DFT results

Task: estimate the r2SCAN+rVV10+SOC result for ordered Sr0.5Ca0.5PdAl2Si in C2 ((100) biaxial strain, ε = -1.2%).
Answer: calculated band gap 0.00 eV